Calculated properties

r²SCAN gives GdTl3 [Pm-3m] a shear modulus G of 20 GPa and a Young's modulus (Y) of 54 GPa.
r²SCAN+rVV10 predicts that monoclinic Rb₆AlSb₃ (101) [No. 11] has a specific surface energy of 0.29 J m⁻².
HSE gives monoclinic NaLiZnO₂ [No. 12] a computed min. direct gap of 3.66 eV.
r²SCAN+rVV10 gives GeCl2F2 [C2/c] a bulk modulus B of 8 GPa.
HSE06, as a correction to r²SCAN+rVV10 gives hexagonal silicon arsenide (0001) [No. 194] (against: water) an ionisation potential at the HSE06 level of 5.04 eV and a depth of the HSE06 conduction band minimum below the vacuum level of 4.09 eV.
r²SCAN for the defects, against the other code's G0W0 band edges predicts that 2H-barium nickelate has an E_CBM(G0W0) − E_F at the n-type doping limit of -0.08 eV.
r²SCANh gives triclinic Ag₈Ga₇AlO₁₆ [No. 1] a computed E_gap of 1.65 eV.
r²SCAN predicts that tetragonal Mg₈CrPd₄₀Sb₇ [No. 139] (no spin) has a mass density of 9.51 g/cm³, an atomisation energy per atom of 3.99 eV atom⁻¹ and a Fermi-level density of states of 0.337 per eV per atom.
r²SCAN+rVV10 gives TlInSe [P31m] a shear modulus G of 12 GPa and a Young's modulus (Y) of 30 GPa.
r²SCAN predicts that hexagonal Y₅Ga₃ (101̄2) [No. 193] has a work function of 3.44 eV.
r²SCAN gives cubic TmPt₃ [No. 221] a mass density of 18.74 g/cm³, an energy relative to the most stable decomposition products of -140 meV/atom and a Fermi-level density of states of 0.73 per eV per atom.
r²SCAN+rVV10 predicts that monoclinic In₂₄WAs₇Te₂₄ [No. 8] has a bulk modulus B of 33 GPa.